Calculated properties

RPBE on rescaled r2SCAN geometries predicts that Br at a vacancy trap on the Hf sublattice of cubic hafnium nitride HfN [Fm-3m] (Br coordinated by 6 N and 4 Hf, vacancy formation energy included, Br referenced to Br<sub>2</sub> gas and removed Hf to elemental Hf) (remark: not checked against measurements) has a heat of solution without zero-point correction of 6.34 eV and an E<sub>sol</sub> incl. r2SCAN ZPE of 6.37 eV.

harmonic transition-state theory on optB88-vdW//rev-vdW-DF2 predicts that the reaction Ir(CH2CHCHCH2)(Cp)* → Ir(CH2CHCCH2)(Cp)* + H* on Ir(211) precovered with 7.7 NH per nm² (in-plane cell area 1.82 nm²) (remark: the same calculation in rev-vdW-DF2 missed its lab check on clean surfaces' barriers; the barrier may be too high, as the path starts above the reactants' lowest state; any barrier to entering the layer is left out; may be too fast, as any rise to the separated fragments isn't counted) has a log10(reaction probability per collision from the gas) at 300 °C, site blocking by the layer ignored of 0.0.

r2SCAN on r2SCAN+rVV10 geometries gives an O atom (bonded to 3 Si of the surface) of adsorbed atomic O on clean 4H-SiC(11-20) surface (θ = 0.93 nm⁻²) (remark: a bond of the surface opens) a ground-state q<sub>Bader</sub>(O) of -1.68 e, an atoms-in-molecules (AIM) charge on O with the core vacancy present and its charge counted of -1.01 e and a Bader electrons gained by the adsorbate upon core-hole creation (overestimates the charge transfer) of 0.33.

DD-r2SCAN predicts that an In<sub>Al</sub> center in α-Al<sub>2</sub>O<sub>3</sub> (lowest-energy structure taken separately for each charge) (remark: the supercell may bias an open shell's anisotropy; not checked against measurements) has a change in formation energy per unit tensile biaxial strain in the (001) plane for charge state +1 with the Fermi level at the valence band maximum of -268 meV/%, a strain sensitivity of the defect formation energy under [100] uniaxial tensile stress, signed minimum over orientations (q = +1, Fermi level at VBM) of -99 meV/% and a maximum strain derivative of the defect formation energy over orientations, uniaxial tension along [100], charge state +1, Fermi level at the VBM of -86 meV/%.

r2SCAN-D4//ωB97X-D3(BJ) gives the gas-phase reaction MoH2Cp2 + cyclo[NHSiH2NHSiH2] → MoH(NHSiH2NHSiH3)Cp2 (second reactant: a molecular model of a silazane ring of two Si; surface modeled: silicon nitride) (remark: not checked against measurements; a structure keeps a stray imaginary mode) an enthalpy of reaction at 298 K of -3.9 kJ mol⁻¹.

r2SCAN on HSE06 geometries gives Al on Hf's site next to In on Hf's site in monoclinic HfO2 [P21/c] (charge -1, spin 1/2, about C1 symmetry, nucleus: Hf with 7 O at 2.03 to 2.29 Å, 2.13 Å from the atom with the most spin) (remark: this charge is never the stable one) a Voronoi spin population of the atom of -0.014 electrons.

TASK gives interstitial O near the a-Al<sub>2</sub>O<sub>3</sub>/a-In<sub>3</sub>GaZn<sub>2</sub>O<sub>8</sub> interface (interface 1, 2.2 Å into a-Al<sub>2</sub>O<sub>3</sub>, bonds to 1 Al + 1 In + 1 O (q = +2) and to 2 Al + 1 In (q = -2)) (remark: one site in one model; the glass itself may hold the carrier; the same calculation in HSE06 missed its lab check) a thermodynamic transition level ε(+1/0) relative to the valence band maximum of amorphous In<sub>3</sub>GaZn<sub>2</sub>O<sub>8</sub> of 0.16 eV.

ωB97M-V//ωB97X-D3(BJ) predicts that the pre-reaction complex of the gas-phase insertion SiH<sub>2</sub>I<sub>2</sub> + SiHCl → SiH<sub>2</sub>ISiHClI (singlet state) (remark: not checked against measurements) has a relative enthalpy at 298 K (vs. separated reactants) of -30.7 kJ mol⁻¹.

HSE06 on r2SCAN geometries predicts that a Ga atom (bonded to 3 O and 1 H; to 4 O without the defect; 1.71 Å from the defect) at an O vacancy holding two H (charge +2; as one H on metal and a hydroxyl; the missing O was bonded to 2 Ga and 1 Zn; nearest metals Ga at 1.7 Å, Ga at 1.9 Å, Zn at 2.3 Å, Zn at 2.7 Å and Ga at 3.4 Å) in amorphous gallium zinc oxide with an atomic Ga:Zn ratio of 1:1 (remark: such values missed their lab check; a learned potential made the glass) has a ⁷¹Ga quadrupole coupling constant (C_Q) of 34.4 MHz.

HSE predicts that a nearest-neighbor N<sub>O</sub>–Ti<sub>Zr</sub> pair in m-ZrO<sub>2</sub> (lowest-energy structure taken separately for each charge) (remark: the supercell may bias an open shell's anisotropy; not checked against measurements) has a min eig(P<sub>ij</sub>), elastic dipole tensor, q = +2, E<sub>F</sub> − E<sub>VBM</sub> = 0 (positive for expansion) of -7.1 eV, a second-largest principal value of the elastic dipole tensor P<sub>ij</sub> at q = +2 with the Fermi level at the valence band edge (positive sign for expansion) of -5.3 eV and a largest principal value of the elastic dipole tensor in charge state +2 with the Fermi level at the VBM (positive for lattice expansion) of 1.6 eV.

PBEsol on HSE06 geometries predicts that C on O's site next to Fe on Ga's site in beta-Ga2O3 [C2/m] (charge +1, spin 2, on the Ga site with 6 O at a mean 2.00 Å and the O site with 3 Ga at a mean 1.87 Å, about Cs symmetry, nucleus: Fe with 5 O at 1.93 to 2.10 Å and 1 C at 2.09 Å, part of the defect and with the most spin) (remark: transition-metal guests' couplings missed their lab check; may be spin-contaminated; the orbital term is left out, and may be large) has an isotropic ⁵⁷Fe hyperfine coupling constant A<sub>iso</sub> of -18.0 MHz and an anisotropic ⁵⁷Fe hyperfine coupling constant b (A∥ = a + 2b) of -3.87 MHz.

binary-encounter-Bethe (BEB) theory on G0W0 levels//ωB97X-D3(BJ) predicts that gaseous PI3 (name: phosphorus triiodide) (remark: not checked against measurements) has a Maxwellian EII rate coefficient at kT_e = 2 eV of 1.2e-15 m³/s, a Maxwellian EII rate coefficient at kT_e = 3 eV of 8.5e-15 m³/s, a Maxwellian EII rate coefficient at kT_e = 5 eV of 4.6e-14 m³/s and a Maxwellian EII rate coefficient at kT_e = 10 eV of 1.9e-13 m³/s.